Simulation summary

compound, symmetry, case, theory, remark, substitutional energy [eV]
Al3In3P5Sb, Pm, "magnesium substituting for indium (Mg_In) (next to 3 P and 1 Sb), 1 in 6", HSE06, doubtful: it includes the strain energy of another functional's geometry, -0.14
MoNb2Ti, Fm-3m, "tin substituting for niobium (Sn_Nb), 1 in 32", rMS-RPBEl, doubtful: it includes the strain energy of another functional's geometry, -0.81
NiIr4La2Ge3, P-4m2, "indium substituting for iridium (In_Ir) (site 1 of 3), 1 in 12", r²SCAN+SOC, doubtful: it includes the strain energy of another functional's geometry, 1.84
PdNa2O3, C2/m, "calcium substituting for sodium (Ca_Na) (site 2 of 3), 1 in 12", PBEsol, -, -2.62
Zn3CdMg2Te6, P1, "gold substituting for magnesium (Au_Mg) (site 2 of 2), 1 in 4", BLYP, doubtful: it includes the strain energy of another functional's geometry, 2.48
Ge3Sb2SeTe5, P1, "Bi substituting for Ge (site 2 of 3), 1 in 9", BEEF-vdW, doubtful: it includes the strain energy of another functional's geometry, -0.07
full-Heusler HfNi2Sn, Fm-3m, "W substituting for Hf, 1 in 8", HSE06, doubtful: it includes the strain energy of another functional's geometry, 2.86
wurtzstannite ZnCu2SiSe4, -, "manganese substituting for silicon (Mn_Si), 1 in 4", r²SCAN+rVV10, doubtful: it includes the strain energy of another functional's geometry, -0.08
3R-AlCuO2, -, "cobalt substituting for copper (Co_Cu), 1 in 16", r2SCAN, -, 0.51
AlScN2, Pm, "phosphorus substituting for nitrogen (P_N) (site 3 of 6), 1 in 12", optB86b-vdW, doubtful: it includes the strain energy of another functional's geometry, 4.43
Sn5Ge3Si4, P3m1, "aluminum substituting for germanium (Al_Ge) (next to 3 Ge and 1 Sn), 1 in 9", PBEsol, doubtful, 0.16
ZrSnSe4, Pmn21, "Nb substituting for Zr, 1 in 4", MACE-MPA-0 (machine-learned potential), doubtful: it includes the strain energy of another functional's geometry, 1.48
Rh5Mg2B2Ge, P4/mbm, "gallium substituting for germanium (Ga_Ge), 1 in 4", r2SCAN, -, -0.38
In3Te4, R-3m, "strontium substituting for indium (Sr_In) (site 1 of 2), 1 in 12", rVV10, -, -2.13
chalcopyrite InCuS2, I-42d, "germanium substituting for copper (Ge_Cu), 1 in 8", PET-OMAD-S (machine-learned potential), -, 1.77
Ni3Pt4TiSi8, Pm, "ruthenium substituting for platinum (Ru_Pt) (site 2 of 4), 1 in 8", optPBE-vdW, doubtful: it includes the strain energy of another functional's geometry, 0.29
ZnMgS2, P-4m2, "copper substituting for magnesium (Cu_Mg), 1 in 8", HSE06, doubtful: it includes the strain energy of another functional's geometry, 3.32
Cu3Sr2O5, Cmmm, "indium substituting for strontium (In_Sr), 1 in 8", HSE06, "doubtful: the cells may differ in a second way, such as a distortion that only some of them made, so their differences needn't come from the stated change", 3.40
Ga2SrO4, Ama2, "nitrogen substituting for oxygen (N_O) (site 1 of 3), 1 in 24", BLYP+D3(BJ), doubtful: it includes the strain energy of another functional's geometry, 4.73
BaIn2Sb, P4mm, "Sn substituting for In, 1 in 16", vdW-DF3-opt2, doubtful: it includes the strain energy of another functional's geometry, 0.16
Ta4SrO11, P6322, "bismuth substituting for tantalum (Bi_Ta) (site 1 of 2), 1 in 8", HSE06, -, 8.30
AlMnV4, P4/mmm, "zirconium substituting for vanadium (Zr_V) (next to 4 Al, 1 Mn and 9 V), 1 in 16", PBEsol, -, 0.51
In7P3As4, R3, "germanium substituting for arsenic (Ge_As) (site 2 of 2), 1 in 8", r²SCAN+D3(BJ)-ATM, doubtful: it includes the strain energy of another functional's geometry, 1.54
ScIn3Ga4N8, Pm, "C substituting for N (site 8 of 8), 1 in 16", PBEsol, -, 3.17
AlZr3C2 MAX phase, P63/mmc, "boron substituting for carbon (B_C), 1 in 16", HSE06, -, 1.30
HfZrSn2Se8, P-3m1, "I substituting for Se (site 2 of 4), 1 in 24", rev-vdW-DF2, doubtful, -0.15
AlGa3In4Sb8, Pm, "zinc substituting for gallium (Zn_Ga) (site 1 of 3), 1 in 6", r²SCAN+D3(BJ)+SOC, doubtful: it includes the strain energy of another functional's geometry, 0.31
Ge4Si3, Imm2, "In substituting for Si (site 6 of 6), 1 in 12", LDA, doubtful: it includes the strain energy of another functional's geometry, 0.70
W2Nb4C5, C2, "selenium substituting for carbon (Se_C) (site 4 of 5), 1 in 15", r2SCAN, -, 3.03
Hf3Ge2, P4/mbm, "vanadium substituting for germanium, 1 in 12", SevenNet-0 (machine-learned potential), -, 2.14
Al4CuPt3Ca2, C222, "gallium substituting for aluminum (Ga_Al) (site 1 of 3), 1 in 12", PET-OMat-S (machine-learned potential), -, 0.39
rocksalt TiC, Fm-3m, "rhodium substituting for titanium (Rh_Ti), 1 in 16", HSE06, doubtful: it includes the strain energy of another functional's geometry, 3.90